{"formula": "clean TiN(100) surface", "case": "surface Ti atom (bonded to 5 N, and to C of the adsorbate; 0.1 Å above the adsorbate-free surface's top heavy atom) beside the adsorbed product of the step AlMe3 → AlMe2* + Me*, adsorbate coverage of 0.86 per nm²", "xc": "r2SCAN+rVV10", "remark": "the program warned about the relaxation's electronic state; the product may have lower forms", "minimum bond distance r_min(Ti–N) [Å]": 2.11, "max. Ti-N bond distance [Å]": 2.28, "bond length between surface Ti and adsorbate C [Å]": 2.16}